Ga₃BP₄ [R3m, no. 160] by DFT-PBEsol => formation energy -0.23 eV/atom
α-cesium chloride [Pm3̄m, no. 221], under biaxial strain of -0.5% in the (111) plane by SevenNet-0 (machine-learned potential) => energy relative to the unstrained cell 0.092 meV/atom, mean in-plane stress, positive in tension -0.079 GPa
Sr2Ca2Sb2O [Imm2] by DFT-PBE => lowest optical phonon at the zone centre (negative if imaginary) 62.46 cm⁻¹
paraguanajuatite (bismuth(III) selenide) by PET-OMat-S+D3(BJ) (machine-learned potential) => lowest optical phonon at the zone centre (negative if imaginary) 41.48 cm⁻¹
wurtzite magnesium sulphide by PBEsol+U => calculated band gap 3.32 eV
WMo3N4 [P-3m1] by PET-OMAD-S (machine-learned potential) => volume 9.9 Å³/atom
Pt₃ZrSi₃Ge [Pm, no. 6], under biaxial strain of +1% in the (001) plane by PET-OMAD-S (machine-learned potential) => volume 15.8 Å³/atom
Sc₃C₂I [P3̄m1, no. 164] by TASK => calculated smallest direct gap 1.294 eV
HfZr3O8 [Pmm2], -1% biaxial strain in the (001) plane by DFT-PBEsol => lattice constant a 3.543 Å, lattice constant b 7.084 Å, lattice constant c 5.188 Å, density 7.399 g/cm³, mean distance to the nearest neighbour 2.061 Å, shortest distance from O to its first shell of neighbours 2.052 Å
TaNbB₂ [P4/mmm, no. 123], same cell size and shape as NbTaC₂ by DFT-PBE => elastic Debye temperature 631.6 K
CdI2-type ferrous bromide [P3̄m1, no. 164], +2% uniaxial strain parallel to [112̄0] by r2SCAN+rVV10 => density of states within about 0.2 eV of the Fermi level 0.842 states/eV per atom, mean Fermi velocity 1.513 10⁵ m/s, spin polarisation near the Fermi level -100 %, largest spin moment on one atom 3.580 μB [experimental value: unstrained FeBr2 (hexagonal, P-3m1): ordered moment = 4.4 μB (for Fe, neutron diffraction)]
GeBiSbTe4 [R3m], +1% biaxial strain in the (0001) plane by DFT (LDA) => calculated band gap 0.00 eV [experimental value: unstrained GeBiSbTe4 (trigonal, R-3m): band gap = 0.2 eV]
Ni₄Co₂PtMn [Pmm2, no. 25] by DFT-PBE => magnetic moment 0.99 μB/atom
In₄P₃As [Cm, no. 8], under biaxial strain of -1% in the (010) plane by DFT-PBEsol => lattice constant a 13.77 Å, lattice constant b 4.227 Å, lattice constant c 7.188 Å, density 5.056 g/cm³, mean distance to the nearest neighbour 2.540 Å, shortest distance from In to its first shell of neighbours 2.523 Å
Sn₇Si₅ [P3m1, no. 156] by SevenNet-l3i5 (machine-learned potential) => lowest optical phonon at the zone centre (negative if imaginary) 18.62 cm⁻¹
Hg3STe2 [P3m1], +0.75% uniaxial strain along [0001] by DFT (LDA) => volume 30.6 Å³/atom
SnSi₅Ge₆ [C2, no. 5], under biaxial strain of -2% in the (010) plane by DFT-PBEsol => volume 21.7 Å³/atom
SiO2 [P6322], +0.75% biaxial strain in the (11-20) plane by PBE+D3 => calculated band gap 5.42 eV [experimental value: unstrained SiO2 (amorphous, fused silica): band gap = 9.0 eV (298 K)]
AlAgAu [R3m, no. 160] by DFT-PBEsol => density of states within about 0.2 eV of the Fermi level 0.275 states/eV per atom
β-germanium(IV) nitride by PET-MAD-S 1.6 (machine-learned potential) => formation energy -0.19 eV/atom [experimental value: Ge3N4 (phase not stated): formation enthalpy = -65.3 kJ/mol (298 K)]
Sn₄S₅Te₃ [Cm, no. 8] by PBE+D3(BJ) => shortest distance from S to its first shell of neighbours 2.592 Å, longest distance from S to its first shell of neighbours 2.671 Å
GeSiO₄ [Cc, no. 9], under biaxial strain of -2.4% in the (001) plane by DFT-PBE => volume 15.5 Å³/atom
CrNb₃C₂ [Cm, no. 8] by DFT-PBEsol => mean distance from the Cr site to its 3 nearest neighbours 2.006 Å
Ga2Al3As5 [I-4m2] by HSEsol => calculated smallest direct gap 1.730 eV